Relaxed structures from a DFT study of RuCpEt(CO)2 adsorbed on dried amorphous SiO2, with strained, exposed Si and 1.4 free OH per nm²

They can include metastable forms and reference structures, such as a clean host or a free molecule. Learned potentials proposed many of the starting structures, and made any amorphous part.

A slab (C9H18O60RuSi29), relaxed in r2SCAN+rVV10 with the first 34 atoms held:
117
Lattice="12.0481 0 0 -0.1842 12.0409 0 0 0 31" pbc="T T F"
H 6.495 8.504 5
H 1.397 2.37 5.221
H 5.891 4.253 5.189
H 11.44 11.547 5.236
O 0.269 11.591 5.618
O 0.771 2.226 5.933
O 8.161 3.645 6.092
H 10.633 4.226 6.212
Si 6.606 3.958 6.436
Si 6.571 8.685 6.449
Si 0.771 0.764 6.654
O 7.192 10.182 6.744
H 2.94 4.14 6.884
Si 9.444 3.98 7.027
O 5.941 2.668 7.147
O 7.549 7.546 7.092
O 5.076 8.57 7.086
O 2.237 0.405 7.21
O 6.488 5.182 7.481
O 9.145 0.083 7.704
O 11.695 0.874 7.784
O 9.067 5.368 7.81
O 3.884 10.753 7.875
O 9.703 2.679 7.951
Si 7.654 6.183 7.968
Si 7.948 10.878 8
Si 3.326 0.06 8.346
Si 10.2 1.178 8.301
Si 4.285 9.267 8.312
O 8.806 9.659 8.647
O 2.967 8.441 8.835
O 6.863 11.426 9.101
O 5.329 9.28 9.562
O 2.308 11.819 9.685
Si 2.981 4.296 8.356
O 3.07 5.889 8.524
Si 5.342 2.506 8.634
O 4.484 1.142 8.652
O 4.336 3.698 9.005
O 1.748 3.647 9.21
O 6.596 2.643 9.645
O 7.392 6.406 9.55
Si 2.866 7.042 9.609
O 10.46 1.075 9.87
O 1.416 6.793 10.292
Si 9.116 9.528 10.276
O 9.173 3.243 10.548
O 4.103 7.122 10.667
O 10.53 10.171 10.726
Si 7.073 11.622 10.681
Si 7.735 2.52 10.761
Si 1.375 3.32 10.766
O 9.02 7.996 10.783
O 8.112 0.939 10.867
Si 10.46 2.294 10.926
O 11.817 3.149 10.881
Si 7.743 7.008 11.01
Si 5.056 8.419 10.956
O 7.961 10.34 11.085
Si 2.032 0.294 11.161
O 2.111 1.934 11.225
O 6.464 7.876 11.523
O 0.314 11.925 11.498
O 5.796 11.913 11.646
O 1.783 4.62 11.692
Si 1.208 6.162 11.777
O 4.323 9.379 12.021
Si 11.341 10.767 12.009
O 8.064 5.89 12.136
O 7.211 2.978 12.192
O 2.835 11.621 12.234
O 10.216 1.589 12.338
O 11.737 6.111 12.348
O 0.237 9.564 12.546
O 1.936 7.302 12.708
Si 3.61 10.43 13.023
O 10.258 11.325 13.144
Si 9.334 0.52 13.232
Si 6.269 0.07 13.277
O 7.699 11.704 13.326
Si 1.196 8.586 13.422
Si 7.532 2.655 13.753
Si 8.248 5.7 13.758
H 1.274 3.11 13.914
H 3.78 4.013 13.917
Si 11.386 6.372 13.936
O 2.473 9.559 13.873
O 4.856 11.169 13.867
O 6.252 1.571 13.977
H 3.56 1.679 14.014
O 9.774 6.211 14.088
O 8.812 1.744 14.242
O 7.85 4.176 14.274
O 0.066 7.812 14.366
H 7.276 7.574 14.496
C 2.68 1.513 14.615
C 1.484 2.278 14.567
H 4.986 5.12 14.582
O 7.206 6.622 14.582
C 4.059 4.578 14.809
O 0.041 5.199 14.8
H 3.283 5.333 14.964
C 2.55 0.542 15.64
C 0.597 1.758 15.563
H 0.406 5.426 15.662
H 11.656 2.135 15.776
H 4.985 2.912 15.845
H 3.112 11.857 15.925
C 4.245 3.693 16.031
C 1.248 0.69 16.223
Ru 2.456 2.622 16.597
H 4.602 4.286 16.873
H 0.845 0.097 17.029
C 1.786 4.225 17.17
O 1.328 5.25 17.461
C 3.248 2.322 18.248
O 3.739 2.12 19.268

A slab (C9H18O60RuSi29), relaxed in r2SCAN+rVV10 with the first 34 atoms held:
117
Lattice="12.0481 0 0 -0.1842 12.0409 0 0 0 31" pbc="T T F"
H 6.495 8.504 5
H 1.397 2.37 5.221
H 5.891 4.253 5.189
H 11.44 11.547 5.236
O 0.269 11.591 5.618
O 0.771 2.226 5.933
O 8.161 3.645 6.092
H 10.633 4.226 6.212
Si 6.606 3.958 6.436
Si 6.571 8.685 6.449
Si 0.771 0.764 6.654
O 7.192 10.182 6.744
H 2.94 4.14 6.884
Si 9.444 3.98 7.027
O 5.941 2.668 7.147
O 7.549 7.546 7.092
O 5.076 8.57 7.086
O 2.237 0.405 7.21
O 6.488 5.182 7.481
O 9.145 0.083 7.704
O 11.695 0.874 7.784
O 9.067 5.368 7.81
O 3.884 10.753 7.875
O 9.703 2.679 7.951
Si 7.654 6.183 7.968
Si 7.948 10.878 8
Si 3.326 0.06 8.346
Si 10.2 1.178 8.301
Si 4.285 9.267 8.312
O 8.806 9.659 8.647
O 2.967 8.441 8.835
O 6.863 11.426 9.101
O 5.329 9.28 9.562
O 2.308 11.819 9.685
Si 2.981 4.297 8.356
O 3.071 5.889 8.523
Si 5.342 2.505 8.634
O 4.485 1.142 8.652
O 4.336 3.698 9.006
O 1.747 3.648 9.21
O 6.596 2.643 9.646
O 7.392 6.406 9.55
Si 2.866 7.041 9.609
O 10.461 1.075 9.87
O 1.416 6.792 10.291
Si 9.116 9.528 10.276
O 9.173 3.243 10.547
O 4.103 7.122 10.667
O 10.529 10.171 10.726
Si 7.073 11.622 10.681
Si 7.735 2.519 10.761
Si 1.375 3.32 10.767
O 9.02 7.996 10.783
O 8.112 0.939 10.866
Si 10.459 2.294 10.926
O 11.817 3.149 10.882
Si 7.744 7.008 11.009
Si 5.056 8.419 10.956
O 7.96 10.339 11.085
Si 2.032 0.293 11.161
O 2.111 1.934 11.224
O 6.464 7.876 11.523
O 0.313 11.925 11.498
O 5.795 11.914 11.646
O 1.783 4.62 11.693
Si 1.208 6.162 11.776
O 4.324 9.379 12.021
Si 11.341 10.767 12.009
O 8.065 5.89 12.136
O 7.212 2.977 12.193
O 2.835 11.62 12.233
O 10.215 1.589 12.339
O 11.735 6.111 12.345
O 0.236 9.563 12.546
O 1.936 7.301 12.706
Si 3.61 10.429 13.022
O 10.257 11.325 13.144
Si 9.334 0.52 13.232
Si 6.267 0.072 13.278
O 7.697 11.705 13.326
Si 1.196 8.585 13.421
Si 7.532 2.655 13.754
Si 8.248 5.699 13.758
H 1.281 3.105 13.913
Si 11.386 6.37 13.933
O 2.473 9.557 13.872
O 4.854 11.171 13.867
O 6.25 1.572 13.979
H 3.544 1.645 14.069
H 3.805 3.981 14.061
O 9.774 6.211 14.089
O 8.812 1.743 14.244
O 7.851 4.175 14.275
O 0.064 7.811 14.364
H 7.264 7.571 14.488
C 2.638 1.473 14.628
C 1.453 2.253 14.551
O 7.203 6.619 14.582
H 5.023 5.019 14.809
O 0.047 5.194 14.787
C 4.071 4.503 14.984
H 3.316 5.278 15.14
C 0.519 1.716 15.494
C 2.455 0.476 15.619
H 11.573 2.1 15.676
H 0.377 5.401 15.668
H 2.996 11.775 15.916
H 4.909 2.774 15.989
C 1.131 0.623 16.151
C 4.181 3.567 16.177
Ru 2.343 2.528 16.63
H 0.689 0.013 16.923
H 4.52 4.118 17.054
C 1.676 4.131 17.205
O 1.219 5.158 17.497
C 3.046 2.176 18.31
O 3.482 1.944 19.348
